Q: What does r²SCAN give for SnSSe in No. 9?
A: The energy relative to the I212121 order is 0.137 meV/atom.

Q: What does SCAN give for Cd2SSe in P-4m2 (P-4m2 order with 33% unlike pairs) (remark: doubtful: it includes the strain energy of another functional's geometry)?
A: The energy relative to the I212121 order is 0.590 meV/atom.

Q: What does GFN1-xTB (tight binding) give for zinc-blende SiGe in No. 216?
A: The energy relative to the I212121 order is 19.82 meV/atom.

Q: What does DFT-LDA give for GeSSe in No. 9?
A: The energy relative to the I212121 order is 0.277 meV/atom.

Task: estimate the optB86b-vdW result for CuGaSTe in No. 25 (remark: doubtful: it includes the strain energy of another functional's geometry).
Answer: energy relative to the I212121 order 10.25 meV/atom

Q: What does PET-OMAD-S (machine-learned potential) give for CuGaSSe in No. 25?
A: The energy relative to the I212121 order is 9.083 meV/atom.

Task: estimate the AM05 result for AgGaSSe in C2 (C2 order) (remark: doubtful: it includes the strain energy of another functional's geometry).
Answer: energy relative to the I212121 order 2.779 meV/atom